## a-InGaZnO4 (cooling rate 3 K/ps), O atom (bonded to 1 In, 1 Ga and 1 Zn; 3.46 Å from the defect) at interstitial H (charge +1; as a hydroxyl; nearest metals Zn at 2.3 Å, In at 2.7 Å, In at 2.7 Å, In at 2.8 Å and Zn at 3.0 Å)
HSE06 on r2SCAN geometries results
remark: such values missed their lab check; a learned potential made the glass
¹⁷O quadrupole coupling constant (C_Q): 4.56 MHz

## alpha-quartz SiO2 (space group P3221), Ga on Si's site next to interstitial H, net spin 1 μB at charge -1 and 0 μB at charge -2, in a metastable form at charge -2
HSE06 hybrid DFT results
remark: it has rearranged away from the named sites; one charge is never the lowest (negative U); the pair isn't bound at some charges
configuration-coordinate difference ΔQ between the q = -1 and q = -2 equilibrium geometries: 7.53 amu^½ Å
maximum atomic displacement between charge states -1 and -2: 0.55 Å